Simulation summary

Calculations on ordered HgS0.4Te0.6 (space group Imm2) (keeping the Cd5S2Te3 lattice) with PBEsol+D3(BJ) yield a computed band gap of 0.00 eV. With DFT (PBEsol), we obtain for Lu2RuNi3 (space group R-3m) (biaxial ε∥ = -2.4%, (10-10) plane) a computed band gap of 0.00 eV. With AM05, we obtain for HgPb2Sn2Te5 (space group Imm2) a computed band gap of 0.00 eV. Calculations on BaSrSn2N4 (space group I-4) (+1% uniaxial strain along [110], other dimensions held) with r²SCAN+rVV10 yield a computed band gap of 1.61 eV. Calculations on K3TeF (space group Pm-3m) with DSH yield a computed band gap of 4.35 eV. With hybrid DFT (HSE06), we obtain for In2BP2Sb (space group P3m1) a computed band gap of 0.00 eV. With DFT (PBEsol), we obtain for rhombohedral Ba2BiSbO6 (keeping the Sr2BiSbO6 lattice) a computed band gap of 1.96 eV. With DFT (PBEsol), we obtain for In2SnBi2 (space group C2/m) (-1% biaxial strain in the (100) plane) a computed band gap of 0.00 eV. With hybrid DFT (HSE06), we obtain for Sr2PtTeO6 (space group C2/m) a computed band gap of 3.24 eV. Calculations on BeTe (space group P42/mnm) with TM yield a computed band gap of 1.84 eV. As measured, BeTe (F-43m) has a band gap of 2.8 eV (indirect). With MGGAC, we obtain for NaCuC2 (space group P4/mmm) (+2% biaxial strain in (110), no Poisson relaxation) a computed band gap of 1.06 eV. Calculations on LaSc2LuO6 (space group P3m1) with r²SCAN+D3(BJ) yield a computed band gap of 3.92 eV. Calculations on MgSiPAs (space group Cc) with r²SCAN+D4 yield a computed band gap of 1.51 eV. Calculations on LaNaSeTe (space group R-3m) with DFT (r2SCAN) yield a computed band gap of 2.46 eV. With HSEsol, we obtain for Hf2Ti3Pt (space group R-3m) a computed band gap of 0.00 eV. With hybrid DFT (HSE06), we obtain for SnSiTe3 (space group P-31m) a computed band gap of 0.00 eV. With evGW@r²SCAN, we obtain for AlSiTe3 (space group C2/m) (biaxial ε∥ = +1.5%, (001) plane) a computed band gap of 1.90 eV. With TASK, we obtain for chalcostibite CuSbS2 (under uniaxial strain of -2.4% in the [010] direction, other dimensions fixed) a computed band gap of 1.43 eV. As measured, CuSbS2 (Pnma) has a band gap of 1.5 eV (direct, p-type). With CAM-B3LYP, we obtain for PbB2SeS3 (space group C2) a computed band gap of 5.54 eV. With PBE0, we obtain for ordered Cd0.5Zn0.5SiAs2 (space group I-4) (biaxial ε∥ = -1%, (100) plane) a computed band gap of 2.36 eV. With TPSS, we obtain for BeCdZn2S4 (space group R3m) (+3% biaxial strain in (0001), no Poisson relaxation) a computed band gap of 1.91 eV. With hybrid DFT (HSE06), we obtain for PtCu3 (space group Pm-3m) (+3% uniaxial strain along [110], other dimensions held) a computed band gap of 0.00 eV. In the lab, unstrained PtCu3 (ordered L1_2, Pm-3m) shows a band gap of 0 eV (metallic, no gap). With DFT (LDA), we obtain for rock-salt TiC (space group Fm-3m) (-1% uniaxial deformation along [111]) a computed band gap of 0.00 eV. Calculations on PbZnCd2Se2Te2 (space group Cm) with hybrid DFT (HSE06) yield a computed band gap of 1.63 eV.